DFT results

According to r2SCAN+rVV10 with HSE06 band edges, a monoclinic HfSe$_3$(001)/monoclinic VS$_4$(010) heterostructure has a VBM of HfSe$_3$ relative to VS$_4$ of -0.0456 eV and a CBM of HfSe$_3$ relative to VS$_4$ of -0.778 eV. According to r2SCAN+rVV10 with HSE06 band edges, P-31m PbSb2O6(10-11) on R-3c Al2O3(01-12) has a VBM of PbSb$_2$O$_6$ relative to Al$_2$O$_3$ of 1.30 eV and a CBM of PbSb$_2$O$_6$ relative to Al$_2$O$_3$ of -3.69 eV. At the r2SCAN+rVV10 with HSE06 band edges level, a rhombohedral ZnPtF$_6$(01$\bar{1}$2)/SiC(110) [F$\bar{4}$3m] heterostructure shows a VBM of ZnPtF$_6$ relative to SiC of -1.48 eV and a CBM of ZnPtF$_6$ relative to SiC of 0.566 eV. According to r2SCAN+rVV10 with HSE06 band edges, a trigonal SiO$_2$(10$\bar{1}$1)/orthorhombic CsCuO(100) heterostructure, coincidence cell 2 has a VBM of SiO$_2$ relative to CsCuO of -5.19 eV and a CBM of SiO$_2$ relative to CsCuO of 0.487 eV.